Formula & Symmetry & Method & Result \\
\hline
Ca2 Te6 Tl3 U1 & C2/m & r²SCAN+rVV10 & shear modulus of elasticity 17.5 GPa; Young's modulus (Y) 44.3 GPa; Poisson ratio 0.27; density 6.79 g/cm^3; bulk modulus −V(∂P/∂V) 31.6 GPa; elastic anisotropy index Aᵁ 1.6 \\
MgHf$_{5}$Rh$_{6}$ & Immm & DFT (r2SCAN) & Hf 5d PDOS at E$_{F}$ (states/eV/Hf atom) 0.57; Rh 4d PDOS at E$_{F}$ (states/eV/Rh atom) 0.48 \\
C12H28B10Si2 & C2/m & r²SCAN+rVV10 & effective hole mass m$_{h}$ along the reciprocal axis a* 2.1 m_0; hole mass along the b-axis 6.3 m_0; m$_{h}$* (∥ c) 8.7 m_0 \\
Ta$_{2}$WRh & P4/mmm & DFT (r2SCAN) & reflectivity at 450 nm 61 %; reflectivity at 550 nm 67 %; reflectivity at 633 nm 66 %; reflectivity at 650 nm 64 % \\